Computed values

Compound	System	Theory	Remark	Free surface segregation energy E_seg (bulk Ru substitutional reference, as-cleaved solute site, exothermic negative) [eV]
hcp-Ru STGB (11-21)[1-100] with Ti solute	A = 0.84 nm² per solute	DFT-r2SCAN	not checked against measurements; the host has moments that may be an artifact	-0.53